First-principles data

We ran r²SCAN on HfO2 (P42/nmc) (remark: doubtful: it includes the strain energy of another functional's geometry) and found that its E − E(P21/c) is 48.95 meV/atom.
We ran r²SCAN on zirconium diselenide (P4<sub>2</sub>/nmc) and found that its E − E(P21/c) is 184.2 meV/atom.
We ran MACE-MPA-0 (machine-learned potential) on anatase (titanium dioxide) and found that its E − E(P21/c) is -83.37 meV/atom.
We ran MACE-MPA-0 (machine-learned potential) on tetragonal rubidium dihydrogen phosphate and found that its E − E(P21/c) is 3.09 meV/atom.
We ran LDA on trigonal selenium (P3<sub>2</sub>21) (remark: doubtful: it includes the strain energy of another functional's geometry) and found that its E − E(P21/c) is -67.74 meV/atom.
When iron(III) tantalate (Cmmm) is calculated with LDA (remark: not the ground state; doubtful: it includes the strain energy of another functional's geometry), the E − E(P21/c) is -8.11 meV/atom.
When TiVO<sub>4</sub> (Pmn2<sub>1</sub>) is calculated with revTPSS (remark: doubtful: it includes the strain energy of another functional's geometry), the E − E(P21/c) is 17.09 meV/atom.
When zirconium disulfide (P4<sub>2</sub>/nmc) is calculated with PBE+D3(BJ), the E − E(P21/c) is 166.9 meV/atom.
When polar orthorhombic zirconium dioxide is calculated with PBE (remark: doubtful: it includes the strain energy of another functional's geometry), the E − E(P21/c) is 23.64 meV/atom.
We ran PET-OMat-S (machine-learned potential) on cubic tungsten(VI) oxide (remark: doubtful) and found that its E − E(P21/c) is -0.27 meV/atom.